Calculated properties

| crystal | space group | theory | remark | ΔH<sub>mix</sub> relative to CdAl<sub>4</sub>As<sub>4</sub>Se (R3m) and CdAl<sub>4</sub>Sb<sub>4</sub>Se (R3m) [meV atom⁻¹] |
|---|---|---|---|---|
| CdAl4Sb3AsSe | Pm | r2SCAN | doubtful: it includes the strain energy of another functional's geometry | 16.36 |